According to PBEsol + Boltzmann transport, CsCl-type ScAl(110) roughened by a half-monolayer strip of its own atoms between two straight steps (step spacing ≈ 14.3 Å, surface cell area 96 Å²) (remark: the same calculation in r2SCAN missed its lab check on pure metals; the bare face reconstructs in a wider cell) has a complement of the specularity parameter, 1 - p (0 for specular scattering) of 0.406, a current-direction-averaged slope of film resistivity versus inverse thickness per surface, thick-film limit of 15.40 μΩ cm nm, a single-surface contribution to Δρ·d in a thick film with [001] current parallel to the steps of 4.69 μΩ cm nm and a Δρ·d per surface (thick-film limit, current along [1-10], across the steps) of 26.24 μΩ cm nm.

According to a mean-field microkinetic model on rev-vdW-DF2 (worse than guessing on published processes), IrSi deposition on the Si-terminated (011) face of IrSi (indexed with b < a < c) by thermal ALD with successive exposures to IrCl(CO)3 and Si3H8 (doses: 10 Pa for 2 s then 100 Pa for 10 s, with 5 s purges) (remark: this model missed its lab check; growth from the precursor alone may be false; the model has no sink for the precursor's carbon, so any that stays limits growth; some by-products' volatility is assumed; self-limited growth, off the film's composition) has a net number of Ir atoms deposited per unit area per cycle at 300 °C of 7.6 atoms/nm² and a net number of Si atoms deposited per unit area per cycle at 300 °C of 13 atoms/nm².

According to HSE06, a Bi-on-Ga substitution in rhombohedral indium gallium zinc oxide (R3m) has a zero-phonon transition energy for hole capture by the q = 0 defect of 1.54 eV, a structural relaxation energy after a defect of charge 0 captures a hole of 0.79 eV, an avg. phonon energy (h⁺ capture at q = 0) of 66 meV, a lower limit of the Huang-Rhys parameter for hole capture at q = 0 of 12.0, a classical barrier height Eb for nonradiative h⁺ capture at q = 0 of 0.18 eV and a peak photon energy emitted if hole capture by the 0 charge state is radiative of 0.75 eV.

At the rev-vdW-DF2 level, CoCp(CO)2 adsorbed on Si-terminated CoSi2(111) shows an adsorption-induced change in zero-point energy of 0.01 eV, a net Bader charge of the adsorbate of -0.21 e, an adsorption-induced work function change at a coverage of one adsorbate per 1.49 nm² of -0.77 eV and a highest harmonic wavenumber of the adsorbate of 3161 cm^-1.

At the a collision-limit estimate on r2SCAN-D4//PBE0-D3(BJ) level, the gas-phase reaction InF3(OMe2) → InF3 + Me2O (remark: not checked against measurements) shows a maximum possible log10 k∞ at 200 °C, k∞ in s⁻¹ of 4.7, a maximum possible log10 k∞ at 300 °C, k∞ in s⁻¹ of 6.9 and a maximum possible log10 k∞ at 400 °C, k∞ in s⁻¹ of 8.4.

At the transition-state theory on rev-vdW-DF2//r2SCAN+rVV10 level, the reaction PhPO3H2 → C6H6O3P* + H* (by C-H scission; PhPO3H2 = phenylphosphonic acid) on bare W(110) surface (1.13 nm² supercell, gas pressure 10 Pa) (remark: this method missed its lab check on sticking probabilities; assumes that the H is carried off; with estimated vibrations) shows a log10 of the net rate per site in s⁻¹ at 150 °C, ignoring competing reactions of 3.4, a log10 of the net rate per site in s⁻¹ at 250 °C, ignoring competing reactions of 4.2, a log10 of the net rate per site in s⁻¹ at 350 °C, ignoring competing reactions of 4.2 and a log10 of the net rate per site in s⁻¹ at 450 °C, ignoring competing reactions of 4.2.

At the transition-state theory on CCSD(T)//PBE0-D3(BJ) level, the gas-phase reaction Ir(Me-amd)(chd) + NH3 → Ir(NH2)(chd) + HMe-amd (Me-amd: N,N'-dimethylacetamidinato, chd: 1,3-cyclohexadiene) (remark: not checked against measurements; the saddle lies below the separated products; the reactants first form a complex; the barrier from the reactants' complex may be much higher) shows a log10 of the effective first-order rate constant in s⁻¹ for 100 Pa of coreactant at 200 °C of -1.3, a log10 of the effective first-order rate constant in s⁻¹ for 100 Pa of coreactant at 300 °C of 0.5 and a log10 of the effective first-order rate constant in s⁻¹ for 100 Pa of coreactant at 400 °C of 1.8.

At the PBEsol level, Cu (Fm-3m) (under a constant hydrostatic pressure of 4 GPa, in tension along [111], other stresses relaxed, stress and strain counted from the hydrostatic state) (remark: not checked against measurements; in r2SCAN an instability sets in before the peak) shows an ideal strength in tension (first peak of the true stress vs. strain curve) of 29.4 GPa and an engineering strain corresponding to the ideal tensile strength of 25 %.

According to PBEsol + Boltzmann transport with electron-phonon scattering, CrB-type yttrium monosilicide (Cmcm) (unit cell chosen so that c < a < b) (remark: the same calculation in r2SCAN missed its lab check) has a phonon-limited electrical resistivity along a at 295 K of 66.0 uOhm cm, a phonon-limited electrical resistivity along b at 295 K of 34.9 uOhm cm, a ρc(295 K), phonon-limited of 11.2 uOhm cm, a phonon-limited electrical resistivity at 295 K from the direction-averaged conductivity of 22.6 uOhm cm and an electron mean free path at 295 K, ρλ/ρph of 8.06 nm.

At the r2SCAN+rVV10 level, a shorted capacitor of polar (Pca21) Hf0.5Zr0.5O2 (001) on W(110) and under Mo(110) (8 cation planes thick, ordered alloy, bcc W and bcc Mo strained to fit the film, abrupt single-domain model, polarization counted from cubic fluorite, polarized away from the top interface, at the interface that the polarization points away from) (remark: not checked against measurements) shows an areal density of O(film)–Mo(electrode) contacts of 18.9 per nm², a d_min(O_film–Mo_electrode) of 2.06 Å, an average contact length d_avg from oxygen in the film to molybdenum in the electrode of 2.18 Å, an areal density of Hf(film)–Mo(electrode) contacts of 12.6 per nm², a d_min(Hf_film–Mo_electrode) of 2.95 Å and an average contact length d_avg from hafnium in the film to molybdenum in the electrode of 3.42 Å.

According to DD-r2SCAN, a Se-on-O substitution in baddeleyite-type hafnium oxide (at the O site with 3 Hf neighbors (average distance 2.08 Å), spin moment 1 μB in the +1 charge state and 0 μB in the 0 charge state) (remark: it has rearranged away from the named sites; one charge is never the lowest (negative U)) has an E(+1/0) - E_VBM of 2.38 eV and an E_CBM - E(+1/0) of 4.20 eV.

According to rev-vdW-DF2, the loss of one F atom from adsorbed BF2 to the Rh(111) surface, leaving BF* and F* (remark: not checked against measurements) has a reaction energy relative to isolated adsorbed species, without coadsorbate interactions of 0.46 eV.